Computed values

With HSE06, we obtain for a vacancy of N next to interstitial H in BN (F-43m) (charge +1, spin 1/2, about C3v symmetry, nucleus: H with 1 B at 1.22 Å, part of the defect and with the most spin) a weakest principal component of the ¹H hyperfine interaction of 101 MHz, a median-magnitude eigenvalue of A(¹H) of 101 MHz and a ¹H A-tensor principal component of greatest magnitude of 187 MHz.